{"formula": "Zr₃GeO₈", "sg": "I-42m", "xc": "r2SCAN meta-GGA", "maximum directional lattice thermal conductivity at 300 K from the Boltzmann transport equation with r2SCAN [W m-1 K-1]": 4.87}
{"formula": "TlPd₂Se₃", "sg": "P-3m1", "xc": "r2SCAN meta-GGA", "maximum directional lattice thermal conductivity at 300 K from the Boltzmann transport equation with r2SCAN [W m-1 K-1]": 1.98}
{"formula": "CaBi₂Te₄", "sg": "R-3m", "xc": "r2SCAN+rVV10", "maximum directional lattice thermal conductivity at 300 K from the Boltzmann transport equation with r2SCAN [W m-1 K-1]": 2.76}
{"formula": "CsYZnTe3", "sg": "Cmcm", "xc": "r2SCAN meta-GGA", "maximum directional lattice thermal conductivity at 300 K from the Boltzmann transport equation with r2SCAN [W m-1 K-1]": 1.54}
{"formula": "boron subphosphide (B₆P)", "sg": "R-3m", "xc": "r2SCAN meta-GGA", "maximum directional lattice thermal conductivity at 300 K from the Boltzmann transport equation with r2SCAN [W m-1 K-1]": 209.30}
{"formula": "chalcopyrite MgSnAs₂", "sg": "I-42d", "case": "temperature: 300, grain: 2", "xc": "r2SCAN+rVV10", "maximum directional lattice thermal conductivity at 300 K from the Boltzmann transport equation with r2SCAN [W m-1 K-1]": 13.39, "average lattice thermal conductivity κL at 300 K without isotope scattering (Boltzmann transport equation, r2SCAN) [W m-1 K-1]": 13.24, "Γ_4ph/Γ_total of heat-carrying phonons at 300 K (r2SCAN, BTE) [%]": 11.3, "phonon mean free path at which the normalized cumulative κL reaches 0.5 (BTE with r2SCAN, T = 300 K) [nm]": 279.1, "BTE-calculated LTC along the a axis at 300 K using r2SCAN [W m-1 K-1]": 12.78, "b-axis lattice thermal conductivity at 300 K from the Boltzmann transport equation with r2SCAN [W m-1 K-1]": 12.78}
{"formula": "Sb2TeSe2", "sg": "C2/m", "xc": "r2SCAN+rVV10", "maximum directional lattice thermal conductivity at 300 K from the Boltzmann transport equation with r2SCAN [W m-1 K-1]": 1.48}
{"formula": "double perovskite calcium magnesium tungstate", "xc": "r2SCAN meta-GGA", "maximum directional lattice thermal conductivity at 300 K from the Boltzmann transport equation with r2SCAN [W m-1 K-1]": 5.56}
{"formula": "ordered CdTe₀.₂₅Se₀.₇₅", "sg": "I-42m", "case": "temperature: 300", "xc": "r2SCAN+rVV10", "maximum directional lattice thermal conductivity at 300 K from the Boltzmann transport equation with r2SCAN [W m-1 K-1]": 3.87, "average lattice thermal conductivity κL at 300 K without isotope scattering (Boltzmann transport equation, r2SCAN) [W m-1 K-1]": 3.89, "Γ_4ph/Γ_total of heat-carrying phonons at 300 K (r2SCAN, BTE) [%]": 30.6, "phonon mean free path at which the normalized cumulative κL reaches 0.5 (BTE with r2SCAN, T = 300 K) [nm]": 131.9, "BTE-calculated LTC along the a axis at 300 K using r2SCAN [W m-1 K-1]": 3.87, "b-axis lattice thermal conductivity at 300 K from the Boltzmann transport equation with r2SCAN [W m-1 K-1]": 3.87}
{"formula": "SrTiTeO₆", "sg": "P312", "xc": "r2SCAN meta-GGA", "maximum directional lattice thermal conductivity at 300 K from the Boltzmann transport equation with r2SCAN [W m-1 K-1]": 6.93, "increase in κL from natural abundance to isotopically pure at 300 K in r2SCAN [%]": 0.72}
{"formula": "Y₂CTe", "sg": "R-3m", "case": "temperature: 300", "xc": "r2SCAN meta-GGA", "remark": "without scattering by electrons; metallic, and in good metals electrons carry most of the heat; the lattice part leaves out scattering by electrons, so may be too high", "maximum directional lattice thermal conductivity at 300 K from the Boltzmann transport equation with r2SCAN [W m-1 K-1]": 7.36, "average lattice thermal conductivity κL at 300 K without isotope scattering (Boltzmann transport equation, r2SCAN) [W m-1 K-1]": 6.15, "BTE-calculated LTC along the a axis at 300 K using r2SCAN [W m-1 K-1]": 5.39, "b-axis lattice thermal conductivity at 300 K from the Boltzmann transport equation with r2SCAN [W m-1 K-1]": 5.39, "κL along c at 300 K (r2SCAN-BTE) [W m-1 K-1]": 7.36}
{"formula": "Zn₂GeS₄", "sg": "I-42m", "xc": "r2SCAN meta-GGA", "maximum directional lattice thermal conductivity at 300 K from the Boltzmann transport equation with r2SCAN [W m-1 K-1]": 16.80}
{"formula": "kesterite-type copper zinc germanium sulfide", "xc": "r2SCAN meta-GGA", "maximum directional lattice thermal conductivity at 300 K from the Boltzmann transport equation with r2SCAN [W m-1 K-1]": 8.29}
{"formula": "BeZnSi₂P₄", "sg": "I-4", "xc": "r2SCAN meta-GGA", "maximum directional lattice thermal conductivity at 300 K from the Boltzmann transport equation with r2SCAN [W m-1 K-1]": 40.38}
{"formula": "Cu₂CdGeTe₂S₂", "sg": "C2", "xc": "r2SCAN+rVV10", "maximum directional lattice thermal conductivity at 300 K from the Boltzmann transport equation with r2SCAN [W m-1 K-1]": 4.25}
{"formula": "ordered GeSe₀.₅S₀.₅", "sg": "P2₁/m", "xc": "r2SCAN+rVV10", "maximum directional lattice thermal conductivity at 300 K from the Boltzmann transport equation with r2SCAN [W m-1 K-1]": 8.37}
{"formula": "AlSiCN", "sg": "Pmn2₁", "case": "temperature: 300", "xc": "r2SCAN meta-GGA", "maximum directional lattice thermal conductivity at 300 K from the Boltzmann transport equation with r2SCAN [W m-1 K-1]": 294.21, "average lattice thermal conductivity κL at 300 K without isotope scattering (Boltzmann transport equation, r2SCAN) [W m-1 K-1]": 262.13, "Γ_4ph/Γ_total of heat-carrying phonons at 300 K (r2SCAN, BTE) [%]": 1.5, "phonon mean free path at which the normalized cumulative κL reaches 0.5 (BTE with r2SCAN, T = 300 K) [nm]": 442.4, "BTE-calculated LTC along the a axis at 300 K using r2SCAN [W m-1 K-1]": 294.21, "b-axis lattice thermal conductivity at 300 K from the Boltzmann transport equation with r2SCAN [W m-1 K-1]": 237.64}
{"formula": "Ca₂Zr₇O₁₆", "sg": "R-3", "xc": "r2SCAN meta-GGA", "maximum directional lattice thermal conductivity at 300 K from the Boltzmann transport equation with r2SCAN [W m-1 K-1]": 4.72}
{"formula": "AgZnInTe₃", "sg": "Cm", "xc": "r2SCAN meta-GGA", "maximum directional lattice thermal conductivity at 300 K from the Boltzmann transport equation with r2SCAN [W m-1 K-1]": 2.84}
{"formula": "Ca₂LaAgF₈", "sg": "I4/mmm", "xc": "r2SCAN meta-GGA", "maximum directional lattice thermal conductivity at 300 K from the Boltzmann transport equation with r2SCAN [W m-1 K-1]": 2.90}
{"formula": "BiInS", "sg": "C2/m", "xc": "r2SCAN+rVV10", "maximum directional lattice thermal conductivity at 300 K from the Boltzmann transport equation with r2SCAN [W m-1 K-1]": 6.21}
{"formula": "chalcopyrite MgSiAs2", "sg": "I-42d", "xc": "r2SCAN meta-GGA", "maximum directional lattice thermal conductivity at 300 K from the Boltzmann transport equation with r2SCAN [W m-1 K-1]": 21.49}
{"formula": "Au4SnO4", "sg": "P42/n", "xc": "r2SCAN meta-GGA", "maximum directional lattice thermal conductivity at 300 K from the Boltzmann transport equation with r2SCAN [W m-1 K-1]": 0.99}
{"formula": "SrZnB₂O₅", "sg": "C2", "xc": "r2SCAN meta-GGA", "maximum directional lattice thermal conductivity at 300 K from the Boltzmann transport equation with r2SCAN [W m-1 K-1]": 4.17}